crystal  space group  theory  hyperbolic bandwidth [eV]  average interband ε₂ between 800 and 2500 nm
Ni₂GaAs  P2₁/c, No. 14  DFT-r2SCAN  0.00  34
YCoNiGe2  I-4m2  DFT-r2SCAN  0.00  20
CuIn4SnS8  R3m  DFT-r2SCAN  0.00  1.3
FeCo2  Cmmm  DFT-r2SCAN  0.00  18